Simulation summary

formula, symmetry, functional, result
Rb2NaPaTe4, "P2/m, #10", r2SCAN+rVV10, highest phonon frequency 189 cm-1; highest longitudinal phonon frequency at gamma 189 cm-1; mean phonon frequency 91 cm-1; Debye temperature of the mean phonon frequency 175 K; widest phonon gap 0 cm-1; zero point energy 17.0 meV/atom
Ta2V2C3, "C2/m, #12", r²SCAN, highest phonon frequency 743 cm-1; mean phonon frequency 402 cm-1; Debye temperature of the mean phonon frequency 771 K; widest phonon gap 234 cm-1; zero point energy 74.8 meV/atom; isochoric specific heat at 298 K 0.250 J/(g K)